Calculated properties

## Ba3La3As2PSe3 in Cm
B3PW91 results
mixing enthalpy with respect to R3m BaLaPSe and R3m BaLaAsSe: 0.659 meV/atom